Calculated properties

| Formula | Space group | Functional | Remark | Energy of mixing from RbCd4P2Bi and CsCd4P2Bi in the R-3m structure [meV/atom] |
|---|---|---|---|---|
| CsRbCd8P4Bi2 | C2/m | DFT (r2SCAN) | doubtful: it includes the strain energy of another functional's geometry | 1.916 |